Relaxed structures from a DFT study of these cases:
- bis(hexafluoroacetylacetonato)copper adsorbed on bare Ru(0001)
- the reaction Cu(hfac)2 → Cu(hfac)* + hfac* (Cu(hfac)2 = bis(hexafluoroacetylacetonato)copper) on bare Ru(0001)
- the reaction Cu(hfac)2 → C10HCuF12O4* + H* (by C-H scission; Cu(hfac)2 = bis(hexafluoroacetylacetonato)copper) on bare Ru(0001)

They can include metastable forms and reference structures, such as a clean host or a free molecule. Learned potentials proposed many of the starting structures, and made any amorphous part.

A slab (C10CuF12H2O4Ru100), relaxed in r2SCAN+rVV10 with the first 50 atoms held:
129
Lattice="13.485 0 0 -6.7425 11.6784 0 0 0 30" pbc="T T F"
Ru 0 1.557 6
Ru 2.697 1.557 6
Ru 5.394 1.557 6
Ru 8.091 1.557 6
Ru 10.788 1.557 6
Ru -1.348 3.893 6
Ru 1.348 3.893 6
Ru 4.045 3.893 6
Ru 6.742 3.893 6
Ru 9.44 3.893 6
Ru -2.697 6.228 6
Ru 0 6.228 6
Ru 2.697 6.228 6
Ru 5.394 6.228 6
Ru 8.091 6.228 6
Ru -4.045 8.564 6
Ru -1.348 8.564 6
Ru 1.348 8.564 6
Ru 4.045 8.564 6
Ru 6.742 8.564 6
Ru -5.394 10.9 6
Ru -2.697 10.9 6
Ru 0 10.9 6
Ru 2.697 10.9 6
Ru 5.394 10.9 6
Ru 1.348 0.779 8.126
Ru 4.045 0.779 8.126
Ru 6.742 0.779 8.126
Ru 9.44 0.779 8.126
Ru 12.136 0.779 8.126
Ru 0 3.114 8.126
Ru 2.697 3.114 8.126
Ru 5.394 3.114 8.126
Ru 8.091 3.114 8.126
Ru 10.788 3.114 8.126
Ru -1.348 5.45 8.126
Ru 1.348 5.45 8.126
Ru 4.045 5.45 8.126
Ru 6.742 5.45 8.126
Ru 9.44 5.45 8.126
Ru -2.697 7.786 8.126
Ru 0 7.786 8.126
Ru 2.697 7.786 8.126
Ru 5.394 7.786 8.126
Ru 8.091 7.786 8.126
Ru -4.045 10.121 8.126
Ru -1.348 10.121 8.126
Ru 1.348 10.121 8.126
Ru 4.045 10.121 8.126
Ru 6.742 10.121 8.126
Ru -0.013 1.56 10.245
Ru 2.693 6.224 10.245
Ru -4.047 8.531 10.244
Ru -1.346 8.549 10.245
Ru 1.363 8.55 10.222
Ru -5.413 10.915 10.215
Ru -2.706 10.916 10.231
Ru 0.024 10.903 10.217
Ru 5.379 10.912 10.224
Ru 2.683 1.569 10.259
Ru 5.392 1.559 10.279
Ru 8.083 1.562 10.268
Ru 10.779 1.569 10.272
Ru -1.354 3.888 10.268
Ru 1.346 3.893 10.264
Ru 4.047 3.891 10.262
Ru 6.733 3.892 10.267
Ru 9.434 3.898 10.259
Ru -2.702 6.224 10.264
Ru 0.001 6.224 10.257
Ru 5.395 6.225 10.26
Ru 8.087 6.223 10.271
Ru 4.05 8.564 10.255
Ru 6.739 8.562 10.253
Ru 2.69 10.905 10.25
Ru -4.071 10.054 12.225
Ru -1.328 10.174 12.224
Ru 6.721 0.749 12.344
Ru 3.983 0.762 12.323
Ru 9.452 0.798 12.305
Ru 12.097 0.8 12.289
Ru -0.025 3.12 12.299
Ru 5.408 3.133 12.307
Ru 8.087 3.124 12.308
Ru 10.771 3.11 12.307
Ru 2.693 3.155 12.315
Ru -1.348 5.417 12.31
Ru 1.37 5.447 12.3
Ru 6.731 5.437 12.309
Ru 9.425 5.433 12.306
Ru 4.049 5.457 12.3
Ru -2.658 7.799 12.336
Ru 2.739 7.771 12.289
Ru 5.374 7.769 12.304
Ru 8.116 7.813 12.345
Ru 1.383 10.09 12.325
Ru 4.041 10.12 12.295
Ru 6.728 10.117 12.298
Ru 1.314 0.794 12.393
Ru 0.004 7.763 12.383
O -4.887 9.252 14.095
O -0.572 11.052 14.075
C 7.47 10.038 14.292
C 0.562 10.275 14.283
O 3.384 0.245 14.388
C 2.071 0.644 14.43
C -0.743 7.96 14.402
O -2.073 8.332 14.381
C 0.413 8.821 14.43
C -5.844 11.492 14.437
Cu -2.722 10.12 14.49
F 2.799 2.893 14.781
F -1.428 5.707 14.811
H 0.032 0.293 14.883
H 1.28 8.361 14.893
F 8.54 0.491 15.047
F 6.229 8.151 15.059
C 1.974 1.907 15.268
F 0.741 2.434 15.317
F 0.623 6.213 15.323
C -0.62 6.716 15.269
C 6.568 9.428 15.35
C 1.449 10.898 15.349
F 5.426 10.12 15.503
F 2.585 10.206 15.535
F 2.373 1.69 16.523
F -1.013 6.957 16.523
F 7.18 9.394 16.548
F 0.812 10.95 16.533

A slab (C10CuF12H2O4Ru100, net moment 0.6 μB), relaxed in r2SCAN+rVV10 with the first 50 atoms held:
129
Lattice="13.485 0 0 -6.7425 11.6784 0 0 0 30" pbc="T T F"
Ru 0 1.557 6
Ru 2.697 1.557 6
Ru 5.394 1.557 6
Ru 8.091 1.557 6
Ru 10.788 1.557 6
Ru -1.348 3.893 6
Ru 1.348 3.893 6
Ru 4.045 3.893 6
Ru 6.742 3.893 6
Ru 9.44 3.893 6
Ru -2.697 6.228 6
Ru 0 6.228 6
Ru 2.697 6.228 6
Ru 5.394 6.228 6
Ru 8.091 6.228 6
Ru -4.045 8.564 6
Ru -1.348 8.564 6
Ru 1.348 8.564 6
Ru 4.045 8.564 6
Ru 6.742 8.564 6
Ru -5.394 10.9 6
Ru -2.697 10.9 6
Ru 0 10.9 6
Ru 2.697 10.9 6
Ru 5.394 10.9 6
Ru 1.348 0.779 8.126
Ru 4.045 0.779 8.126
Ru 6.742 0.779 8.126
Ru 9.44 0.779 8.126
Ru 12.136 0.779 8.126
Ru 0 3.114 8.126
Ru 2.697 3.114 8.126
Ru 5.394 3.114 8.126
Ru 8.091 3.114 8.126
Ru 10.788 3.114 8.126
Ru -1.348 5.45 8.126
Ru 1.348 5.45 8.126
Ru 4.045 5.45 8.126
Ru 6.742 5.45 8.126
Ru 9.44 5.45 8.126
Ru -2.697 7.786 8.126
Ru 0 7.786 8.126
Ru 2.697 7.786 8.126
Ru 5.394 7.786 8.126
Ru 8.091 7.786 8.126
Ru -4.045 10.121 8.126
Ru -1.348 10.121 8.126
Ru 1.348 10.121 8.126
Ru 4.045 10.121 8.126
Ru 6.742 10.121 8.126
Ru 10.788 1.572 10.232
Ru -1.346 3.886 10.247
Ru 6.744 3.886 10.235
Ru 5.39 6.199 10.225
Ru 4.04 8.544 10.231
Ru 6.769 8.583 10.237
Ru 2.684 10.925 10.22
Ru 5.407 10.913 10.239
Ru 5.394 1.547 10.27
Ru 0.006 1.561 10.256
Ru 2.707 1.558 10.263
Ru 8.096 1.553 10.252
Ru 1.348 3.892 10.261
Ru 4.048 3.888 10.251
Ru 9.435 3.894 10.261
Ru -2.697 6.23 10.256
Ru -0.006 6.231 10.258
Ru 2.688 6.215 10.255
Ru 8.084 6.222 10.26
Ru -4.033 8.566 10.269
Ru -1.343 8.557 10.261
Ru 1.35 8.557 10.268
Ru -5.39 10.901 10.257
Ru -2.7 10.897 10.255
Ru -0.002 10.897 10.269
Ru 5.478 7.787 12.221
Ru 3.976 10.117 12.212
Ru 1.387 0.795 12.302
Ru 4.073 0.778 12.304
Ru 6.726 0.777 12.303
Ru -0.01 3.132 12.296
Ru 2.703 3.094 12.295
Ru 5.398 3.08 12.291
Ru 8.094 3.116 12.306
Ru 10.773 3.151 12.297
Ru -1.372 5.444 12.297
Ru 1.301 5.428 12.309
Ru 9.453 5.441 12.302
Ru 2.732 7.744 12.322
Ru -2.673 7.781 12.308
Ru -0.024 7.791 12.3
Ru 8.109 7.813 12.303
Ru -4.022 10.117 12.3
Ru -1.365 10.117 12.306
Ru 1.342 10.12 12.305
Ru 6.719 10.14 12.334
Ru 9.457 0.784 12.362
Ru 12.17 0.791 12.397
Ru 4.026 5.401 12.411
Ru 6.745 5.474 12.357
O 6.173 7.603 14.202
O 3.235 10.254 14.18
C 6.23 6.216 14.342
C 3.182 11.641 14.331
C 12.523 0.053 14.426
C 3.631 6.132 14.445
O 3.332 7.462 14.389
O 6.088 10.397 14.388
C 11.215 0.646 14.451
C 4.935 5.532 14.454
Cu 4.708 8.931 14.587
F 1.344 0.591 14.756
F 1.32 5.618 14.751
H 11.162 1.625 14.915
H 4.984 4.55 14.913
F 8.428 6.38 15.24
F 0.972 11.485 15.2
C 0.078 0.782 15.258
F -0.106 2.111 15.317
F 2.75 4.078 15.315
C 2.58 5.407 15.263
C 8.938 0.321 15.43
C 7.206 5.855 15.448
F 8.805 1.65 15.574
F 7.347 4.524 15.578
F 0.109 0.321 16.509
F 2.541 5.862 16.516
F 6.78 6.328 16.638
F 2.603 11.507 16.618

A slab (C10CuF12H2O4Ru100), relaxed in r2SCAN+rVV10 with the first 50 atoms held:
129
Lattice="13.485 0 0 -6.7425 11.6784 0 0 0 30" pbc="T T F"
Ru 0 1.557 6
Ru 2.697 1.557 6
Ru 5.394 1.557 6
Ru 8.091 1.557 6
Ru 10.788 1.557 6
Ru -1.348 3.893 6
Ru 1.348 3.893 6
Ru 4.045 3.893 6
Ru 6.742 3.893 6
Ru 9.44 3.893 6
Ru -2.697 6.228 6
Ru 0 6.228 6
Ru 2.697 6.228 6
Ru 5.394 6.228 6
Ru 8.091 6.228 6
Ru -4.045 8.564 6
Ru -1.348 8.564 6
Ru 1.348 8.564 6
Ru 4.045 8.564 6
Ru 6.742 8.564 6
Ru -5.394 10.9 6
Ru -2.697 10.9 6
Ru 0 10.9 6
Ru 2.697 10.9 6
Ru 5.394 10.9 6
Ru 1.348 0.779 8.126
Ru 4.045 0.779 8.126
Ru 6.742 0.779 8.126
Ru 9.44 0.779 8.126
Ru 12.136 0.779 8.126
Ru 0 3.114 8.126
Ru 2.697 3.114 8.126
Ru 5.394 3.114 8.126
Ru 8.091 3.114 8.126
Ru 10.788 3.114 8.126
Ru -1.348 5.45 8.126
Ru 1.348 5.45 8.126
Ru 4.045 5.45 8.126
Ru 6.742 5.45 8.126
Ru 9.44 5.45 8.126
Ru -2.697 7.786 8.126
Ru 0 7.786 8.126
Ru 2.697 7.786 8.126
Ru 5.394 7.786 8.126
Ru 8.091 7.786 8.126
Ru -4.045 10.121 8.126
Ru -1.348 10.121 8.126
Ru 1.348 10.121 8.126
Ru 4.045 10.121 8.126
Ru 6.742 10.121 8.126
Ru 2.695 1.542 10.238
Ru 8.092 1.551 10.248
Ru -1.337 3.89 10.234
Ru 1.341 3.899 10.239
Ru 6.749 3.882 10.245
Ru 9.453 3.884 10.227
Ru -0.014 6.231 10.247
Ru 2.686 6.24 10.242
Ru 5.369 6.229 10.247
Ru 8.098 6.221 10.234
Ru 2.696 10.904 10.248
Ru 0.003 1.577 10.262
Ru 5.394 1.557 10.257
Ru 10.787 1.558 10.252
Ru 4.056 3.897 10.274
Ru -2.71 6.234 10.252
Ru -4.055 8.563 10.27
Ru -1.352 8.573 10.265
Ru 1.34 8.57 10.256
Ru 4.045 8.577 10.256
Ru 6.747 8.567 10.269
Ru -5.399 10.89 10.263
Ru -2.699 10.895 10.258
Ru -0.005 10.893 10.259
Ru 5.398 10.9 10.256
Ru 1.355 0.737 12.299
Ru 4.039 0.737 12.287
Ru 6.74 0.74 12.299
Ru 9.471 0.767 12.298
Ru 12.126 0.776 12.297
Ru 2.706 3.051 12.273
Ru 5.459 3.101 12.332
Ru 10.847 3.104 12.288
Ru 9.448 5.413 12.336
Ru -1.386 5.462 12.286
Ru 3.978 5.505 12.333
Ru 6.73 5.506 12.255
Ru -2.682 7.799 12.301
Ru -0.042 7.813 12.299
Ru 2.695 7.845 12.29
Ru 5.363 7.829 12.278
Ru -4.046 10.119 12.304
Ru -1.366 10.11 12.303
Ru 1.343 10.132 12.285
Ru 6.728 10.119 12.308
Ru 4.056 10.156 12.298
Ru 0.062 3.096 12.396
Ru 8.108 3.077 12.382
Ru 1.293 5.518 12.384
Ru 8.061 7.748 12.351
O 7.41 6.269 14.082
O 2.429 2.86 14.264
C 8.553 5.524 14.296
C 7.407 3.081 14.431
O 6.044 3.208 14.417
C 1.127 3.264 14.362
C 8.463 4.063 14.447
C 0.93 4.717 14.438
O 3.31 5.617 14.438
C 1.95 5.737 14.43
Cu 4.577 4.293 14.556
F 6.945 0.779 14.809
F 2.398 8.032 14.83
H 9.371 3.659 14.888
H -0.018 5.037 14.864
F 0.329 7.389 15.072
F -3.789 7.462 15.097
F 0.485 1.144 15.22
F 8.983 1.432 15.207
C 1.61 6.988 15.218
C 7.702 1.833 15.25
C 0.407 2.47 15.441
C 9.429 6.169 15.366
F -0.896 2.798 15.539
F -2.873 5.535 15.508
F 7.378 2.004 16.535
F 1.827 6.819 16.524
F 0.96 2.695 16.649
F 8.823 6.142 16.565

A slab (C10CuF12H2O4Ru100), relaxed in r2SCAN+rVV10 with the first 50 atoms held:
129
Lattice="13.485 0 0 -6.7425 11.6784 0 0 0 30" pbc="T T F"
Ru 0 1.557 6
Ru 2.697 1.557 6
Ru 5.394 1.557 6
Ru 8.091 1.557 6
Ru 10.788 1.557 6
Ru -1.348 3.893 6
Ru 1.348 3.893 6
Ru 4.045 3.893 6
Ru 6.742 3.893 6
Ru 9.44 3.893 6
Ru -2.697 6.228 6
Ru 0 6.228 6
Ru 2.697 6.228 6
Ru 5.394 6.228 6
Ru 8.091 6.228 6
Ru -4.045 8.564 6
Ru -1.348 8.564 6
Ru 1.348 8.564 6
Ru 4.045 8.564 6
Ru 6.742 8.564 6
Ru -5.394 10.9 6
Ru -2.697 10.9 6
Ru 0 10.9 6
Ru 2.697 10.9 6
Ru 5.394 10.9 6
Ru 1.348 0.779 8.126
Ru 4.045 0.779 8.126
Ru 6.742 0.779 8.126
Ru 9.44 0.779 8.126
Ru 12.136 0.779 8.126
Ru 0 3.114 8.126
Ru 2.697 3.114 8.126
Ru 5.394 3.114 8.126
Ru 8.091 3.114 8.126
Ru 10.788 3.114 8.126
Ru -1.348 5.45 8.126
Ru 1.348 5.45 8.126
Ru 4.045 5.45 8.126
Ru 6.742 5.45 8.126
Ru 9.44 5.45 8.126
Ru -2.697 7.786 8.126
Ru 0 7.786 8.126
Ru 2.697 7.786 8.126
Ru 5.394 7.786 8.126
Ru 8.091 7.786 8.126
Ru -4.045 10.121 8.126
Ru -1.348 10.121 8.126
Ru 1.348 10.121 8.126
Ru 4.045 10.121 8.126
Ru 6.742 10.121 8.126
Ru 0.013 1.564 10.244
Ru 10.77 1.557 10.231
Ru -1.321 3.91 10.244
Ru 6.735 3.902 10.245
Ru 9.416 3.902 10.216
Ru 8.074 6.236 10.224
Ru -5.374 10.894 10.222
Ru -2.695 10.906 10.245
Ru 5.404 10.877 10.217
Ru 2.702 1.558 10.256
Ru 5.392 1.559 10.264
Ru 8.074 1.563 10.258
Ru 1.35 3.9 10.264
Ru 4.048 3.9 10.268
Ru -2.697 6.233 10.253
Ru 0.003 6.235 10.272
Ru 2.69 6.231 10.259
Ru 5.379 6.23 10.272
Ru -4.043 8.56 10.255
Ru -1.345 8.565 10.259
Ru 1.345 8.573 10.266
Ru 4.037 8.568 10.268
Ru 6.735 8.567 10.251
Ru 0.002 10.899 10.263
Ru 2.694 10.901 10.279
Ru 12.1 0.734 12.225
Ru 10.831 3.173 12.226
Ru 4.059 0.76 12.3
Ru 6.704 0.761 12.315
Ru 9.423 0.843 12.323
Ru 0.007 3.072 12.337
Ru 2.726 3.131 12.309
Ru 5.377 3.134 12.297
Ru -1.357 5.415 12.342
Ru 1.357 5.47 12.307
Ru 4.041 5.468 12.306
Ru 6.704 5.472 12.288
Ru 9.438 5.464 12.3
Ru -2.694 7.81 12.303
Ru 0.006 7.804 12.309
Ru 2.686 7.784 12.308
Ru 5.384 7.767 12.306
Ru 8.091 7.789 12.295
Ru -4.011 10.092 12.289
Ru -1.354 10.113 12.3
Ru 1.34 10.099 12.307
Ru 6.788 10.108 12.324
Ru 4.06 10.154 12.344
Ru 1.371 0.788 12.381
Ru 8.058 3.136 12.397
O -2.373 4.257 14.098
O 4.974 11.312 14.076
C 9.869 4.849 14.291
C 6.214 10.721 14.282
C 0.826 1.331 14.4
O 9.567 1.606 14.389
O -0.162 2.297 14.379
C 8.565 2.544 14.433
C 8.693 3.974 14.436
C -6.087 11.577 14.428
Cu 11.449 1.964 14.489
F 6.979 0.788 14.776
F 2.434 3.05 14.809
H 7.846 4.484 14.886
H -5.255 11.056 14.891
F 5.201 8.695 15.038
F -2.59 6.855 15.072
F 3.019 1.02 15.324
C 1.963 1.846 15.268
C 7.423 1.993 15.269
F 6.351 2.797 15.324
C 6.121 9.637 15.346
C 9.951 5.93 15.354
F 8.784 6.581 15.505
F 7.292 9.006 15.533
F 7.812 1.748 16.522
F 1.556 2.068 16.521
F 5.751 10.157 16.53
F 10.276 5.408 16.552

A slab (C10CuF12H2O4Ru100), relaxed in r2SCAN+rVV10 with the first 50 atoms held:
129
Lattice="13.485 0 0 -6.7425 11.6784 0 0 0 30" pbc="T T F"
Ru 0 1.557 6
Ru 2.697 1.557 6
Ru 5.394 1.557 6
Ru 8.091 1.557 6
Ru 10.788 1.557 6
Ru -1.348 3.893 6
Ru 1.348 3.893 6
Ru 4.045 3.893 6
Ru 6.742 3.893 6
Ru 9.44 3.893 6
Ru -2.697 6.228 6
Ru 0 6.228 6
Ru 2.697 6.228 6
Ru 5.394 6.228 6
Ru 8.091 6.228 6
Ru -4.045 8.564 6
Ru -1.348 8.564 6
Ru 1.348 8.564 6
Ru 4.045 8.564 6
Ru 6.742 8.564 6
Ru -5.394 10.9 6
Ru -2.697 10.9 6
Ru 0 10.9 6
Ru 2.697 10.9 6
Ru 5.394 10.9 6
Ru 1.348 0.779 8.126
Ru 4.045 0.779 8.126
Ru 6.742 0.779 8.126
Ru 9.44 0.779 8.126
Ru 12.136 0.779 8.126
Ru 0 3.114 8.126
Ru 2.697 3.114 8.126
Ru 5.394 3.114 8.126
Ru 8.091 3.114 8.126
Ru 10.788 3.114 8.126
Ru -1.348 5.45 8.126
Ru 1.348 5.45 8.126
Ru 4.045 5.45 8.126
Ru 6.742 5.45 8.126
Ru 9.44 5.45 8.126
Ru -2.697 7.786 8.126
Ru 0 7.786 8.126
Ru 2.697 7.786 8.126
Ru 5.394 7.786 8.126
Ru 8.091 7.786 8.126
Ru -4.045 10.121 8.126
Ru -1.348 10.121 8.126
Ru 1.348 10.121 8.126
Ru 4.045 10.121 8.126
Ru 6.742 10.121 8.126
Ru 0.012 1.567 10.244
Ru 10.774 1.577 10.217
Ru -1.344 3.914 10.221
Ru 9.438 3.885 10.25
Ru 0.005 6.227 10.246
Ru 5.398 6.217 10.244
Ru 8.087 6.21 10.224
Ru 6.739 8.541 10.215
Ru -5.365 10.916 10.243
Ru 5.384 10.885 10.231
Ru 8.09 1.549 10.268
Ru 2.703 1.556 10.264
Ru 5.393 1.551 10.259
Ru 1.351 3.898 10.257
Ru 4.052 3.891 10.269
Ru 6.735 3.88 10.271
Ru -2.7 6.233 10.256
Ru 2.697 6.227 10.263
Ru 4.042 8.548 10.258
Ru -4.042 8.563 10.253
Ru -1.346 8.567 10.26
Ru 1.349 8.567 10.263
Ru -2.691 10.9 10.271
Ru 0.004 10.893 10.266
Ru 2.696 10.898 10.279
Ru 12.08 0.771 12.224
Ru 6.812 10.136 12.225
Ru 1.316 0.807 12.336
Ru 4.067 0.776 12.307
Ru 6.736 0.772 12.308
Ru 9.474 0.776 12.345
Ru 2.725 3.134 12.31
Ru 5.407 3.103 12.307
Ru 8.067 3.116 12.305
Ru 10.796 3.162 12.326
Ru 4.052 5.428 12.298
Ru 6.742 5.408 12.289
Ru 9.441 5.447 12.296
Ru -1.357 5.495 12.291
Ru 1.338 5.472 12.301
Ru -2.674 7.778 12.303
Ru -0.008 7.786 12.3
Ru 2.664 7.763 12.315
Ru 8.103 7.777 12.298
Ru -4.081 10.13 12.345
Ru -1.334 10.12 12.309
Ru 1.324 10.126 12.307
Ru 4.091 10.076 12.323
Ru 0.017 3.129 12.383
Ru 5.398 7.748 12.392
O 10.949 0.986 14.076
O -5.558 9.825 14.093
C 11.052 2.357 14.282
C 7.808 8.455 14.291
O 0.568 1.045 14.382
C 0.225 2.383 14.402
C -1.099 2.956 14.426
C 6.464 7.876 14.438
C 5.158 8.474 14.429
O 4.847 9.811 14.387
Cu 6.084 11.269 14.49
F 2.518 2.92 14.808
F 2.847 7.984 14.785
H -1.133 3.936 14.889
H 6.483 6.886 14.883
F -3.418 8.314 15.048
F 8.798 2.472 15.057
C 1.24 3.111 15.269
F 1.052 4.439 15.325
F 4.272 6.428 15.314
C 4.114 7.759 15.268
C 8.791 7.977 15.345
C 10.072 2.812 15.353
F 10.1 4.142 15.537
F 8.757 6.643 15.503
F 10.355 2.236 16.536
F 1.231 2.649 16.522
F 4.107 8.211 16.524
F 8.524 8.529 16.543

A slab (C10CuF12H2O4Ru100, net moment 0.6 μB), relaxed in r2SCAN+rVV10 with the first 50 atoms held:
129
Lattice="13.485 0 0 -6.7425 11.6784 0 0 0 30" pbc="T T F"
Ru 0 1.557 6
Ru 2.697 1.557 6
Ru 5.394 1.557 6
Ru 8.091 1.557 6
Ru 10.788 1.557 6
Ru -1.348 3.893 6
Ru 1.348 3.893 6
Ru 4.045 3.893 6
Ru 6.742 3.893 6
Ru 9.44 3.893 6
Ru -2.697 6.228 6
Ru 0 6.228 6
Ru 2.697 6.228 6
Ru 5.394 6.228 6
Ru 8.091 6.228 6
Ru -4.045 8.564 6
Ru -1.348 8.564 6
Ru 1.348 8.564 6
Ru 4.045 8.564 6
Ru 6.742 8.564 6
Ru -5.394 10.9 6
Ru -2.697 10.9 6
Ru 0 10.9 6
Ru 2.697 10.9 6
Ru 5.394 10.9 6
Ru 1.348 0.779 8.126
Ru 4.045 0.779 8.126
Ru 6.742 0.779 8.126
Ru 9.44 0.779 8.126
Ru 12.136 0.779 8.126
Ru 0 3.114 8.126
Ru 2.697 3.114 8.126
Ru 5.394 3.114 8.126
Ru 8.091 3.114 8.126
Ru 10.788 3.114 8.126
Ru -1.348 5.45 8.126
Ru 1.348 5.45 8.126
Ru 4.045 5.45 8.126
Ru 6.742 5.45 8.126
Ru 9.44 5.45 8.126
Ru -2.697 7.786 8.126
Ru 0 7.786 8.126
Ru 2.697 7.786 8.126
Ru 5.394 7.786 8.126
Ru 8.091 7.786 8.126
Ru -4.045 10.121 8.126
Ru -1.348 10.121 8.126
Ru 1.348 10.121 8.126
Ru 4.045 10.121 8.126
Ru 6.742 10.121 8.126
Ru 2.693 1.566 10.245
Ru 1.355 3.902 10.249
Ru 6.747 3.891 10.236
Ru 2.703 6.227 10.236
Ru 5.39 6.231 10.24
Ru 8.1 6.233 10.248
Ru 4.056 8.555 10.243
Ru 6.738 8.563 10.247
Ru -2.688 10.892 10.24
Ru 5.395 10.901 10.245
Ru 8.095 1.548 10.263
Ru 0.005 1.551 10.257
Ru 5.399 1.553 10.271
Ru 10.79 1.554 10.251
Ru -1.352 3.888 10.25
Ru 4.031 3.899 10.281
Ru 9.446 3.895 10.251
Ru -2.694 6.225 10.256
Ru 0.007 6.226 10.258
Ru -4.043 8.559 10.251
Ru -1.346 8.569 10.252
Ru 1.346 8.57 10.252
Ru -5.4 10.901 10.253
Ru 0.004 10.898 10.256
Ru 2.692 10.899 10.256
Ru 4.003 0.711 12.283
Ru 1.311 0.753 12.284
Ru 9.488 0.791 12.304
Ru 12.139 0.762 12.294
Ru -0.036 3.104 12.295
Ru 8.133 3.139 12.278
Ru 10.792 3.123 12.292
Ru 5.432 3.177 12.29
Ru -1.364 5.451 12.289
Ru 1.342 5.482 12.288
Ru 6.79 5.471 12.274
Ru 9.458 5.454 12.291
Ru -2.693 7.751 12.293
Ru 0.007 7.754 12.285
Ru 2.69 7.815 12.281
Ru 5.388 7.819 12.296
Ru 8.094 7.787 12.281
Ru -4.081 10.091 12.278
Ru 1.376 10.086 12.298
Ru 4.063 10.11 12.285
Ru 6.721 10.118 12.291
Ru 6.825 0.819 12.438
Ru 2.646 3.093 12.427
Ru 4.072 5.462 12.47
Ru -1.371 10.07 12.471
O 3.982 0.195 14.349
O 5.447 3.668 14.37
C 4.819 4.881 14.448
C -2.123 10.662 14.432
C 0.242 11.623 14.449
O 6.576 1.219 14.487
O 2.847 2.667 14.488
C 2.455 3.945 14.47
C 3.399 5.054 14.54
C -0.698 10.5 14.508
Cu 4.708 1.933 14.689
F 9.217 0.649 14.934
F 0.207 3.256 14.897
F 6.945 5.825 14.894
F -4.24 9.725 14.933
H 3.044 5.959 15.023
H -0.341 9.608 15.014
F 0.672 5.367 15.181
F 2.025 10.207 15.172
C 1.177 4.124 15.274
C 5.65 5.815 15.303
F 5.211 7.085 15.285
F -2.5 8.467 15.296
C -2.937 9.736 15.312
C 1.507 11.446 15.275
F 1.417 3.887 16.571
F 5.66 5.413 16.583
F -2.918 10.152 16.588
F 1.237 11.655 16.571

A slab (C10CuF12H2O4Ru100), relaxed in r2SCAN+rVV10 with the first 50 atoms held:
129
Lattice="13.485 0 0 -6.7425 11.6784 0 0 0 30" pbc="T T F"
Ru 0 1.557 6
Ru 2.697 1.557 6
Ru 5.394 1.557 6
Ru 8.091 1.557 6
Ru 10.788 1.557 6
Ru -1.348 3.893 6
Ru 1.348 3.893 6
Ru 4.045 3.893 6
Ru 6.742 3.893 6
Ru 9.44 3.893 6
Ru -2.697 6.228 6
Ru 0 6.228 6
Ru 2.697 6.228 6
Ru 5.394 6.228 6
Ru 8.091 6.228 6
Ru -4.045 8.564 6
Ru -1.348 8.564 6
Ru 1.348 8.564 6
Ru 4.045 8.564 6
Ru 6.742 8.564 6
Ru -5.394 10.9 6
Ru -2.697 10.9 6
Ru 0 10.9 6
Ru 2.697 10.9 6
Ru 5.394 10.9 6
Ru 1.348 0.779 8.126
Ru 4.045 0.779 8.126
Ru 6.742 0.779 8.126
Ru 9.44 0.779 8.126
Ru 12.136 0.779 8.126
Ru 0 3.114 8.126
Ru 2.697 3.114 8.126
Ru 5.394 3.114 8.126
Ru 8.091 3.114 8.126
Ru 10.788 3.114 8.126
Ru -1.348 5.45 8.126
Ru 1.348 5.45 8.126
Ru 4.045 5.45 8.126
Ru 6.742 5.45 8.126
Ru 9.44 5.45 8.126
Ru -2.697 7.786 8.126
Ru 0 7.786 8.126
Ru 2.697 7.786 8.126
Ru 5.394 7.786 8.126
Ru 8.091 7.786 8.126
Ru -4.045 10.121 8.126
Ru -1.348 10.121 8.126
Ru 1.348 10.121 8.126
Ru 4.045 10.121 8.126
Ru 6.742 10.121 8.126
Ru -0.008 1.556 10.227
Ru 2.712 1.57 10.225
Ru 1.371 3.902 10.223
Ru 9.441 3.897 10.248
Ru 2.699 6.229 10.244
Ru -2.702 10.898 10.249
Ru -0.029 10.899 10.241
Ru 2.709 10.904 10.25
Ru 5.406 10.898 10.241
Ru 5.402 1.562 10.256
Ru 8.083 1.561 10.252
Ru 10.782 1.556 10.253
Ru -1.338 3.897 10.26
Ru 4.059 3.905 10.266
Ru 6.755 3.89 10.259
Ru -2.699 6.233 10.268
Ru 0.006 6.233 10.259
Ru 5.397 6.233 10.262
Ru 8.1 6.225 10.261
Ru -4.047 8.561 10.261
Ru -1.353 8.557 10.257
Ru 1.346 8.558 10.251
Ru 4.047 8.563 10.252
Ru 6.744 8.564 10.26
Ru -5.394 10.906 10.255
Ru 6.7 0.735 12.339
Ru 1.38 0.792 12.318
Ru 4.028 0.798 12.279
Ru 9.404 0.768 12.302
Ru 0.035 3.145 12.308
Ru 2.742 3.138 12.282
Ru 5.367 3.146 12.296
Ru 10.854 3.105 12.293
Ru -1.345 5.478 12.311
Ru 1.37 5.471 12.295
Ru 4.049 5.471 12.302
Ru 6.748 5.463 12.303
Ru 9.435 5.464 12.302
Ru -2.705 7.773 12.303
Ru 0.01 7.782 12.307
Ru 2.699 7.808 12.338
Ru 5.387 7.78 12.308
Ru 8.084 7.772 12.3
Ru -4.041 10.109 12.307
Ru -1.38 10.092 12.299
Ru 1.321 10.088 12.257
Ru 4.022 10.094 12.29
Ru 6.711 10.162 12.322
Ru 12.08 0.724 12.423
Ru 8.054 3.071 12.428
O 9.014 2.086 14.066
O 11.712 2.16 14.057
O 6.367 11.368 14.095
C 0.74 0.464 14.316
C -0.551 2.722 14.312
Cu 2.559 9.52 14.323
C 0.633 1.903 14.428
C 7.736 2.233 14.425
C 6.872 1.044 14.555
F -4.59 10.273 14.825
H 5.858 1.262 14.884
H 1.48 2.391 14.897
F -1.503 4.851 14.851
F -1.586 10.485 14.963
C 0.632 11.478 15.042
O 1.831 11.124 15.171
C -0.639 3.885 15.283
C -5.023 11.491 15.273
F 8.298 4.364 15.354
F 2.818 0.562 15.469
C 7.517 3.288 15.505
F 6.233 3.697 15.525
F 0.547 4.481 15.473
C -0.415 10.515 15.645
F 0.044 9.263 15.713
F -1.096 3.492 16.477
F -5.578 11.263 16.467
F 7.785 2.766 16.717
F -0.704 10.917 16.889
